r2SCAN gives Ca2Ga3Al5 [Ibam] an average net Bader charge per Ca atom of 1.39 e, an average net Bader charge per Ga atom of -1.92 e and an average net Bader charge per Al atom of 0.60 e.